DFT results

Calculations on a neutral Ge vacancy in diamond-cubic Ge in Fd-3m (32-atom cell) with GGA-PBE yield a DOS near EF (about ±0.4 eV) of 0.226 states/eV per atom.